Simulation summary

[r²SCAN] amorphous InGaZnO4 of low density (4.75 g/cm³), O atom (bonded to 1 In and 2 Ga; 3.71 Å from the defect) at interstitial H (charge -1; as H on metal; nearest metals In at 1.7 Å, In at 3.0 Å, Ga at 3.2 Å, In at 3.3 Å and Zn at 3.6 Å) (remark: such values missed their lab check; a learned potential made the glass; usually not the lowest form at this charge): quadrupole coupling C_Q of ¹⁷O = 4.12 MHz, field-gradient asymmetry η = 0.21